DFT results

Crystal	Symmetry	Case	Functional	Remark	Result
AuSn	No. 166	-	LDA	-	density of states N(E) averaged over approximately EF ± 0.2 eV 0.426 states/eV per atom; ⟨vF⟩ 13.37 10⁵ m/s
BaCaGeS4	No. 11	uniaxial ε_[100] = -3%, ε⊥ = 0	r2SCAN	-	reciprocal of the direction-averaged inverse hole effective mass 0.765 mₑ; energy relative to the unstrained structure 5.822 meV per atom; uniaxial stress (tension positive) -2.351 GPa
Ag3In2Sn3	No. 166	-	PBEsol	-	enthalpy of formation 0.05 eV/atom
HgTlAsSe	No. 160	-	PET-OMAD-S (machine-learned potential)	-	elastic modulus C44 15.86 GPa; ν_VRH 0.334; longitudinal wave speed cL in a polycrystal 3.035 km/s; transverse wave speed cT in a polycrystalline solid 1.517 km/s; elastic-constant Debye temperature TD 163.7 K
Y4Ag3Cd	No. 123	-	r2SCAN	-	density of states N(E) averaged over approximately EF ± 0.2 eV 0.632 states/eV per atom
PtAgBr6	No. 12	-	rev-vdW-DF2	-	volume 28.7 Å³ per atom
Rb2InBiBr6	No. 225	with the lattice vectors of Rb2InBiI6	evGW0@r²SCAN	-	calculated electronic band gap 3.45 eV
Cr4Mn2CAs	No. 164	-	PET-OMat-S (machine-learned potential)	without LO-TO splitting	top zone-centre optical mode 711 1/cm
BaAlInPo4	No. 93	-	PET-MAD-S 1.6 (machine-learned potential)	-	transverse wave speed cT in a polycrystalline solid 1.341 km/s; elastic-constant Debye temperature TD 130.3 K
Cs4RbKAs2	P-6m2	-	LDA	-	volume 39.5 Å³ per atom
Sr2MoO5	No. 107	-	AM05	-	CBM effective mass 2.87 mₑ
PtIn2GeO6	No. 146	-	WC	-	calculated electronic band gap 0.00 eV
dimanganese boride	No. 140	-	vdW-DF-cx	-	density of states N(E) averaged over approximately EF ± 0.2 eV 0.819 states/eV per atom
SnVPt2Se8	No. 10	-	PBEsol+SOC	-	largest single-site spin moment (m_max) 1.408 μ_B; largest single-atom μ_orb (magnitude) 0.042 μ_B
Cd5Be3S7Te	Cm	-	GLLB-SC	-	CBM effective mass 0.23 mₑ
Mo3Co4Ni5	No. 123	-0.75% axial strain in the [110] direction	r2SCAN	-	volume 11.4 Å³ per atom